DFT results

| compound | symmetry | theory | Na-site bond distance averaged over the first neighbor shell [Å] |
|---|---|---|---|
| Na2KPdCl5F | Cm | DFT-r2SCAN | 2.289 |